Calculated properties

## hydroxylated α-Al2O3(0001) slab carrying 15.3 bridging OH groups per square nanometer of surface, Ga atom (bonded to 3 F, and to O of the surface) of intact adsorbed GaF3, coverage 0.73 per nm²
r2SCAN+rVV10 results
minimum Ga–F bond length: 1.76 angstrom
d_max(Ga–F): 1.78 angstrom
adsorbate–surface Ga–O bond length: 1.88 angstrom
vertical distance above the highest heavy atom of the adsorbate-free surface: 1.9 angstrom